Computed values

Compound & Symmetry & Case & Method & Remark & Result \\
\hline
thortveitite-type scandium pyrogermanate & - & point defect P_O (site 2 of 3), substitution level 1/21 & r2SCAN+rVV10 & doubtful & theoretical widest gap near the Fermi level 1.890 eV \\
MnCo3Al4 & P4/mmm & (110) surface, 10.0 Å film & WC & doubtful: it includes the strain energy of another functional's geometry & surface energy 2.41 J/m2 \\
rhombohedral Bi2Sb2Te3 (11-20) surface & No. 166 & 6.6 Å slab & HISS & - & work function 4.77 eV \\
AlB2-type scandium diboride & - & point defect Sb_Sc, substitution level 1/8 & PBEsol & - & density of states within about 0.4 eV of the Fermi level 0.300 states/eV per atom \\